| compound | symmetry | system | method | remark | result |
|---|---|---|---|---|---|
| AgIn2SbTe2 | I-4m2 | (001) surface | r²SCAN+rVV10 | - | ionization energy 5.06 eV |
| perovskite HoGaO3 | - | - | HSE06 | 4f levels left out | calculated band gap 5.81 eV |